DFT results

WC run on Ti5WCo4 in P4/mmm, no. 123 finished: density of states within about 0.2 eV of the Fermi energy = 1.048 states/eV per atom
DFT-LDA run on Ru4SiGe in Pmn2_1, no. 31 finished: density of states within about 0.4 eV of the Fermi energy = 0.851 states/eV per atom
r2SCAN meta-GGA run on Ag9Cu3Sn4 in Pm, no. 6, -3% biaxial strain parallel to (010) finished: distance from Ag to its farthest first-shell neighbor = 3.066 Å, (010) out-of-plane strain = 3.361 %
PBE0 run on Ga3Al3P4N2 in P3m1, no. 156 finished: calculated band gap = 1.4 eV